First-principles data

compound & symmetry & method & effective mass of electrons [m_e] \\
\hline
trigonal Cs3BaPb2Cl9 & P-3m1, no. 164 & r2SCAN+rVV10 & 0.64 \\
monoclinic Sc2OCl3 & C2/m, no. 12 & r2SCAN+rVV10 & 8.20 \\